PBE run on Al1 Mn2 P1 (P2₁) finished: average distance from the P site to its 7 nearest neighbors = 2.421 Å